Crystal, Space group, Case, Method, Density of states within about 0.2 eV of the Fermi level [states/eV per atom]
Ta₂NbAl₂ intermetallic, -, "(100)-oriented film, film thickness ~14 Å, plane indexed on the ordered lattice, Zn replacing the outermost Al atoms", hybrid DFT (HSE06), 0.607
tetragonal Sc₅Pd₄Al intermetallic, "P4/mmm, No. 123", -, DFT (PBEsol), 0.657
tetragonal W₂IrRh intermetallic, "I4/mmm, No. 139", "(100) face, film 5.8 angstroms in thickness", BLYP, 1.060
trigonal Pt₂PdSn₆ intermetallic, "P3̄m1, No. 164", "(101̄0) face, film 11.8 angstroms in thickness", DFT-LDA, 0.480